DFT results

When an O atom (neighbours Ga at 1.87 Å (which has 4 O), Ga at 1.92 Å (3 O), In at 2.32 Å (6 O); 2.63 Å from the defect) at interstitial H (charge -1; as H on metal; nearest metals Ga at 1.6 Å, Zn at 2.0 Å, Ga at 2.8 Å, In at 3.0 Å and Ga at 3.3 Å) in non-crystalline InGaZnO4 is calculated with r2SCAN ΔSCF (remark: not checked against measurements; a learned potential made the glass; usually not the lowest form at this charge; includes a lasting rearrangement of the glass; without the cell's charged background, about 0.2 eV higher per unit of positive charge), the O 1s XPS binding energy shift vs. the mean over O atoms in the defect-free film is 0.68 eV.

We ran HSE06 ΔSCF on r2SCAN geometries on a Sb atom occupying a La lattice site in hexagonal lanthana (charge 0, atom: O with 5 La at 2.43 to 2.83 Å, 3.1 Å from the defect) (remark: such values missed their lab check) and found that its ΔE_B(O 1s) relative to the same site in the perfect lattice is -0.24 eV and its O 1s binding energy minus its site-averaged value in the defect-free lattice is -0.51 eV.

When an O atom (neighbours In at 2.10 Å (which has 5 O), In at 2.18 Å (6 O), In at 2.25 Å (5 O), In at 2.32 Å (5 O); 1.45 Å from the defect) at an O vacancy holding one H (charge -1; as H on metal; the missing O was bonded to 3 In and 1 Zn; nearest metals Zn at 1.7 Å, In at 2.1 Å, In at 2.4 Å, In at 2.5 Å and In at 3.5 Å) in amorphous 3:1:2 indium-gallium-zinc oxide is calculated with r2SCAN ΔSCF (remark: not checked against measurements; a learned potential made the glass; it may ionize in a larger cell; metals trap two of the electrons, and in HSE06 such forms are almost never as stable as charge +1; without the cell's charged background, about 0.2 eV higher per unit of positive charge), the O 1s XPS binding energy shift vs. the mean over O atoms in the defect-free film is -0.51 eV.

We ran r2SCAN ΔSCF on an O atom (bonded to 1 Al at 1.87 Å, 2 Hf at 2.06 to 2.15 Å and 1 W at 2.59 Å; bonded to the added Al; 1.7 Å into the monoclinic HfO2(010) from the electrode's outer plane) at Al on W's site (in the electrode's outer plane) in a stack of sandwich of m-phase HfO2(010) between tungsten (110) slabs (oxygen content raised by 5.6 atoms per nm²) (remark: atoms' shifts narrowly missed their lab check; one small model of the interface) and found that its O 1s chemical shift relative to the same atom in the absence of the defect is 0.00 eV.

We ran HSE06 ΔSCF on r2SCAN geometries on the O atom (of those within 4 Å) whose 1s level changes most at interstitial H (charge -1) in amorphous 1:4:1 indium-gallium-zinc oxide (remark: not checked against measurements; a learned potential made the glass; without the cell's charged background, about 0.2 eV higher per unit of positive charge; some sites include a lasting rearrangement of the glass; most sites probably have a lower form) and found that its mean O 1s core-level binding-energy shift over 8 sites (relative to the O mean in the defect-free film) is -0.52 eV, its shift in O 1s core-electron binding energy (ΔCEBE) from the O average of the film without defects, minimum of 8 sites is -1.08 eV and its XPS binding-energy shift of O 1s from the oxygen average in the defect-free film (highest value among 8 sites) is 0.29 eV.

We ran r2SCAN ΔSCF on an O atom (of a hydroxyl; neighbours In at 2.13 Å (which has 6 O), In at 2.29 Å (6 O), In at 2.36 Å (6 O); H at 0.997 Å; 1.0 Å from the defect) at interstitial H (charge -1; as a hydroxyl; nearest metals In at 2.6 Å, In at 2.7 Å, In at 2.8 Å, In at 2.9 Å and In at 2.9 Å) in amorphous In2O3 (remark: a learned potential made the glass; it may ionize in a larger cell; metals trap two of the electrons, and in HSE06 such forms are almost never as stable as charge +1; includes a lasting rearrangement of the glass; without the cell's charged background, about 0.2 eV higher per unit of positive charge) and found that its O 1s XPS binding energy shift vs. the mean over O atoms in the defect-free film is 1.36 eV.

When an O atom (bonded to C, and to 2 Mo of the surface) of intact adsorbed butanal on clean Mo(110) (θ = 0.89 nm⁻²) is calculated with PBEsol ΔSCF on r2SCAN+rVV10 geometries (remark: not checked against measurements), the core-level O 1s binding-energy shift (relative to O bonded to C in gaseous butanal, after adding the adsorbate-free surface's work function) is -2.13 eV.

We ran LAK ΔSCF on r2SCAN geometries on an O atom (of a hydroxyl; neighbours Zn at 1.99 Å (which has 4 O), In at 2.26 Å (6 O), In at 2.47 Å (4 O); H at 0.969 Å; 0.97 Å from the defect) at interstitial H (charge -1; as a hydroxyl; nearest metals Zn at 2.2 Å, In at 2.5 Å, In at 2.6 Å, Ga at 2.7 Å and Zn at 2.7 Å) in amorphous 2:2:1 indium-gallium-zinc oxide (remark: a learned potential made the glass; metals trap two of the electrons, and in HSE06 such forms are almost never as stable as charge +1; includes a lasting rearrangement of the glass; without the cell's charged background, about 0.2 eV higher per unit of positive charge) and found that its O 1s XPS binding energy shift vs. the mean over O atoms in the defect-free film is 1.83 eV.